DFT results

GaSb (F-43m) with Te on 6.25% of the Sb sites (1.1×10²¹ cm⁻³) (periodic array of neutral dopants, at the undoped r2SCAN+rVV10 lattice, no spin-orbit coupling) was studied in LAK on r2SCAN geometries (remark: not checked against measurements; the sampled k-points may miss some valleys), where its EF − EC (undoped host with the same number of electrons in jellium) equals 0.566 eV.
Within TASK on r2SCAN geometries, Zn2SnO4 (P4122) with substitutional Hf_Zn on 3.12% of Zn sites, 7.7×10²⁰ /cm³ (dopants: neutral and periodic, site neighbors: 6 O, lattice: undoped r2SCAN, SOC: off) (remark: not checked against measurements) is found to have an electron Fermi energy (EF − Ec) from the unperturbed host band structure at the same carrier concentration of 1.286 eV and a Fermi-level DOS of the undoped crystal in the rigid-band approximation (RBA) at the same electron density n of 2.3e+21 per eV per cm³.
GaAlAs2 (P-4m2) with Te on 6.25% of the As sites (1.4×10²¹ cm⁻³) (ordered alloy, periodic array of neutral dopants, at the undoped r2SCAN lattice, no spin-orbit coupling) was studied in HSE06 on r2SCAN geometries (remark: not checked against measurements; the sampled k-points may miss some valleys), where its EF − EC (undoped host with the same number of electrons in jellium) equals 0.505 eV.
BP (F-43m) with 3.12% of the P atoms replaced by Se (1.3×10²¹ cm⁻³) (neutral dopants on a regular lattice, r2SCAN cell of the dopant-free crystal, SOC off) was studied in HSE06 on r2SCAN geometries (remark: not checked against measurements), where its Fermi level position with respect to the conduction band edge (EF − Ec) equals 0.291 eV.